First-principles data

clean, 2×1-reconstructed (001) face of silicon, band of the bend of OH bonded to Si (mixed with the Si-O stretch of OH bonded to Si; one mode per cell) at the reacting site after the step H2O(g) → OH* + H* (at the two atoms of one dimer (bare Si and bare Ge)), 2.4 nm² per periodic cell; r2SCAN+rVV10 (remark: the product may have lower forms); weight of the assigned motion in the band: 44 %
β-Si₃N₄(0001) (NH₂: 6.0 nm⁻², NH: 6.0 nm⁻²), band of the rock of NH2 bonded to Si (mixed with the Si-N stretch of NH2 bonded to Si; motion of the slab's own bonds; the lower in wavenumber of 2 such; one mode per cell) at the reacting site after the step N-H* + HfBr4 → N-HfBr3* + HBr, 1.5 nm² per periodic cell; r2SCAN+rVV10 (remark: the product may have lower forms; less sure, as it couples to atoms that were held); weight of the assigned motion in the band: 50 %
AlN(10-10) passivated with one NH₂ group on every outermost Al and one H atom on every outermost N, band of the rock of NH2 bonded to Al (6 modes per cell) at the reacting site before the step N-H* + MoO2Cl2 → N-MoO2Cl* + HCl, 0.9 nm² per periodic cell; r2SCAN+rVV10; weight of the assigned motion in the band: 68 %
amorphous SiO2 with 4.1 OH per nm², band of the skeletal bend at CH bonded to two C and Hf (mixed with the skeletal bend at Hf bonded to five C and three O; bend of CH bonded to two C and Hf; 2 modes per cell) at the reacting site after the step O-H* + (O)2Hf(C5H5)(NMe2)* → (O)3Hf(C5H5)* + HNMe2 (earlier: HfCp(NMe2)3 binds at O-H and loses NMe2 as HNMe2, then the grafted group loses NMe2 as HNMe2 to another O-H), 1.5 nm² cell; r2SCAN+rVV10 (remark: one small patch, and a learned potential made the glass; the product may have lower forms); weight of the assigned motion in the band: 54 %
pristine Ru(0001), band of the rock of CH3 bonded to C (mixed with the Ru-O stretch of O bonded to C and Ru; skeletal bend at C bonded to two C, O and Ru; the lower in wavenumber of 2 such; one mode per cell) at the reacting site after the step Cu(acac)2 → Cu(acac)* + acac*, 1.0 nm² per periodic cell; r2SCAN+rVV10 (remark: the product may have lower forms); weight of the assigned motion in the band: 21 %
amorphous InGaZnO4 with 6.9 OH per nm², band of the bend of CH bonded to two C and O (mixed with the umbrella of CH3 bonded to C; 2 modes per cell) at the reacting site before the step O-AlMe(OiPr)* + H2O → O-Al(OH)(OiPr)* + CH4 (earlier: AlMe2(OiPr) monomer binds at O-H and loses Me as CH4), 1.2 nm² cell; r2SCAN+rVV10 (remark: one small patch, and a learned potential made the glass); weight of the assigned motion in the band: 63 %
bare Mo(110), band of the skeletal bend at O bonded to C and two Mo (mixed with the Mo-O stretch of O bonded to C and two Mo; one mode per cell) at the reacting site after the step OMe* → H2C=O* + H* (earlier: OMe is adsorbed alone), 1.1 nm² cell; r2SCAN+rVV10 (remark: the product may have lower forms); weight of the assigned motion in the band: 34 %
(-111) facet of monoclinic HfO₂ hydroxylated to 2.3 terminal and 2.3 bridging OH sites per nm², band of the skeletal bend at C bonded to C and two O (mixed with the skeletal bend at C bonded to C and three F; one mode per cell) at the reacting site after the step OH* + CF3COOH → O2CCF3* + H2O, 1.3 nm² per periodic cell; r2SCAN+rVV10 (remark: the product may have lower forms); weight of the assigned motion in the band: 64 %